harmonic transition-state theory on rev-vdW-DF2 predicts that N2H4* → NH2NH* + H* on Ir(211) precovered with 12.8 F/nm² (slab area 1.09 × 10⁻¹⁴ cm² per cell) (remark: this method missed its lab check on clean surfaces' barriers; the layer rearranges into a higher form than its reference, and a lower one may exist) has a 200 °C forward rate constant, log10(k/s⁻¹) of -3.1, a 300 °C forward rate constant, log10(k/s⁻¹) of -0.2 and a 400 °C forward rate constant, log10(k/s⁻¹) of 1.8.

harmonic transition-state theory on RPBE//rev-vdW-DF2 gives HCHO(ads) → HCO(ads) + H(ads) on Mo(110) at a CH2CHCHCH2 precoverage of 1.8 nm⁻² (slab area 1.12 × 10⁻¹⁴ cm² per cell) (remark: the layer has a lower arrangement that the search missed) a 200 °C forward rate constant, log10(k/s⁻¹) of 9.7, a 300 °C forward rate constant, log10(k/s⁻¹) of 10.3, a 400 °C forward rate constant, log10(k/s⁻¹) of 10.8 and a common logarithm of the rate constant of the back reaction in s⁻¹ per site, at 300 °C and unit coverages of 5.5.